Calculations on the cyclic adsorbate cyclo[CH$_2$CH$_2$CH$_2$CH$_2$CH$_2$] on a Mo(321) slab with rev-vdW-DF2 (remark: this method missed its lab check on binding energies) yield a harmonic-oscillator adsorption free energy at 10 Pa, 200 °C of 0.59 eV, a harmonic-oscillator adsorption free energy at 10 Pa, 300 °C of 0.84 eV and a harmonic-oscillator adsorption free energy at 10 Pa, 400 °C of 1.09 eV.
Calculations on Ni(CO)$_4$* on the Ni-terminated δ-Ni$_2$Si(100) surface (axes b < a < c) with optB88-vdW//rev-vdW-DF2 (remark: the same calculation in rev-vdW-DF2 missed its lab check on binding energies; some starts fell apart, so it may be short-lived) yield a harmonic-oscillator adsorption free energy at 10 Pa, 200 °C of -0.79 eV, a harmonic-oscillator adsorption free energy at 10 Pa, 300 °C of -0.53 eV and a harmonic-oscillator adsorption free energy at 10 Pa, 400 °C of -0.27 eV.
With optB88-vdW//rev-vdW-DF2, we obtain for CH$_3$CH$_2$CH$_3$ adsorbed on the Hf/N-terminated HfN(100) surface (remark: the same calculation in rev-vdW-DF2 missed its lab check on binding energies; the program warned about an electronic state) a harmonic-oscillator adsorption free energy at 10 Pa, 200 °C of 0.64 eV, a harmonic-oscillator adsorption free energy at 10 Pa, 300 °C of 0.86 eV and a harmonic-oscillator adsorption free energy at 10 Pa, 400 °C of 1.08 eV.
With rev-vdW-DF2, we obtain for the O$_2$/Ir(211) adsorption system (remark: this method missed its lab check on binding energies) a harmonic-oscillator adsorption free energy at 10 Pa, 200 °C of -1.35 eV, a harmonic-oscillator adsorption free energy at 10 Pa, 300 °C of -1.11 eV and a harmonic-oscillator adsorption free energy at 10 Pa, 400 °C of -0.86 eV.
Calculations on cyclo[CH(SiCl3)CHCHCHCH] adsorbed on Si-terminated tetragonal MoSi2(112) with r²SCAN+rVV10//rev-vdW-DF2 (remark: the same calculation in rev-vdW-DF2 missed its lab check on binding energies) yield a harmonic-oscillator adsorption free energy at 10 Pa, 200 °C of -0.50 eV, a harmonic-oscillator adsorption free energy at 10 Pa, 300 °C of -0.19 eV and a harmonic-oscillator adsorption free energy at 10 Pa, 400 °C of 0.12 eV.
Calculations on the CO/Ru(0001) adsorption system with r²SCAN+rVV10//rev-vdW-DF2 (remark: the same calculation in rev-vdW-DF2 missed its lab check on binding energies) yield a harmonic-oscillator adsorption free energy at 10 Pa, 200 °C of -1.08 eV, a harmonic-oscillator adsorption free energy at 10 Pa, 300 °C of -0.85 eV and a harmonic-oscillator adsorption free energy at 10 Pa, 400 °C of -0.63 eV.
Calculations on the CO/Co(0001) adsorption system with r²SCAN+rVV10//rev-vdW-DF2 (remark: the same calculation in rev-vdW-DF2 missed its lab check on binding energies) yield a harmonic-oscillator adsorption free energy at 10 Pa, 200 °C of -0.56 eV, a harmonic-oscillator adsorption free energy at 10 Pa, 300 °C of -0.34 eV and a harmonic-oscillator adsorption free energy at 10 Pa, 400 °C of -0.11 eV.
Calculations on Si3H8 adsorbed on Si-terminated ZrSi2(021) (axes c < a < b) with optB88-vdW//rev-vdW-DF2 (remark: the same calculation in rev-vdW-DF2 missed its lab check on binding energies; a pose with a barely broken bond is lower; some starts fell apart, so it may be short-lived) yield a harmonic-oscillator adsorption free energy at 10 Pa, 200 °C of 0.53 eV, a harmonic-oscillator adsorption free energy at 10 Pa, 300 °C of 0.80 eV and a harmonic-oscillator adsorption free energy at 10 Pa, 400 °C of 1.08 eV.